DFT results

Crystal, Space group, System, Method, Remark, Isotropic part of the ⁴⁷Ti hyperfine tensor [MHz], "Axial component of the ⁴⁷Ti hyperfine tensor, (A∥ − a_iso)/2 [MHz]"
ferroelectric orthorhombic hafnium dioxide, -, "Al_Hf–Ti_Hf center, charge 0, spin 1/2, about C1 symmetry, nucleus: Ti with 7 O at 1.84 to 2.70 Å, part of the defect, 2.7 Å from the atom with the most spin", DD-PBE0 on HSE06 geometries, "transition-metal guests' couplings missed their lab check; a lower, rearranged state exists; the electron may be partly the host's own", 0.99, -0.08
tetragonal strontium titanium oxide, "I4/mcm, tetragonal", "Os_Ti center, charge -1, spin 1/2, about C4h symmetry, nucleus: Ti with 6 O at 1.90 to 1.99 Å, 3.89 Å from the atom with the most spin, mean of 4 alike", r2SCAN on HSE06 geometries, hardly checked against measurements for such a metal; some of the distortion may be the host's own; in a test radical the isotropic part was over 25% off the all-electron value, 0.90, 0.45